## tetragonal ordered CoNiGe0.5Si0.5 (P4/mmm)
MACE-MPA-0 (machine-learned potential) results
energy of formation: -0.19 eV per atom

## orthorhombic Mo5Pd (Cmmm)
optPBE-vdW results
volume: 15.8 Å³ per atom